Simulation summary

We ran scalar-relativistic r2SCAN on a single gas-phase pair of neutral O and Tl atoms (zero of energy at infinitely separated atoms, lowest electronic state obtained) (remark: not checked against measurements) and found that its energy relative to the separated atoms at R = 0.2 Å is 10153.9 eV, its energy relative to the separated atoms at R = 0.25 Å is 6306.9 eV, its energy relative to the separated atoms at R = 0.3 Å is 4079.2 eV, its energy relative to the separated atoms at R = 0.35 Å is 2746.0 eV, its energy relative to the separated atoms at R = 0.4 Å is 1922.4 eV and its energy relative to the separated atoms at R = 0.45 Å is 1384.8 eV. When InGaZnO4 (R3m) containing 3.1×10²¹ cm⁻³ of Ti_In defects (25% of In sites) (Ga and Zn ordered into separate layers, periodic impurities in the neutral charge state, lattice vectors from r2SCAN before doping, SOC off) is calculated with HSE06 on r2SCAN geometries (remark: not checked against measurements), the theoretical average majority-spin in-gap impurity band energy relative to the VBM is 2.68 eV, the theoretical bottom of the majority-spin impurity band in the band gap, measured from the valence band maximum is 2.54 eV, the theoretical majority-spin in-gap impurity band maximum above the valence band edge is 2.74 eV, the electron filling of the in-gap majority-spin dopant band is 100 %, the Ti contribution to the majority-spin impurity band in the band gap is 87 % and the weight on the first coordination shell of Ti of the majority-spin impurity band (IB) within the bandgap is 6 %. When gaseous MoOBr2 (name: dibromooxomolybdenum) is calculated with ωB97X-D3(BJ), the Hirshfeld charge q(Mo) is 0.67 e, the Hirshfeld charge q(O) is -0.28 e, the Hirshfeld charge q(Br) per atom is -0.20 e, the Hirshfeld atomic spin population of molybdenum is 1.85, the Hirshfeld atomic spin population of oxygen is -0.06 and the Hirshfeld spin population ρ_spin of each Br is 0.10. When a free-standing ZrO2 slab (parent phase: tetragonal P42/nmc, orientation: (112), cation layers: 8) (3.6 × 3.6 × 5.2 Å cell setting, +3% equibiaxial strain, adsorbate-free) is calculated with PBEsol on r2SCAN+rVV10 geometries (remark: not checked against measurements), the E_rel of the parent bulk at equal strain (ref. unstrained bulk m-phase, P21/c) is 129.9 meV per cation.